Calculated properties

compound  system  theory  remark  result
H-covered Si(110) surface, apart from the reacting sites  reaction SiH3Cl(g) → SiH3* + Cl* (dissociative adsorption) at two bonded surface atoms (bare Si and bare Si), 1.25 nm² simulation cell  r2SCAN+rVV10  this method missed its lab check on barriers  activation barrier (from the adsorbed state) 0.13 eV; transition-state energy (relative to the separated reactants) -0.27 eV; reverse barrier 2.14 eV; overall barrier (largest rise from any state to a later one) 0.13 eV
hydroxylated α-cristobalite SiO₂(101) with 4.9 single silanols per nm²  reaction O-Si(SiCl3)Cl2* + H2O → O-Si(SiCl3)Cl(OH)* + HCl (co-reactant's ligand exchange; following O-H* + Si2Cl6 → O-Si(SiCl3)Cl2* + HCl; the grafted Si is bonded to one O of the surface; SiCl3 = trichlorosilyl), 1.63 nm² simulation cell  HSE06-D3(BJ)//r2SCAN+rVV10  r2SCAN+rVV10 missed its lab check on barriers  activation barrier (from the adsorbed state) 0.54 eV; transition-state energy (relative to the separated reactants) -0.05 eV; reverse barrier (from the adsorbed products) 0.59 eV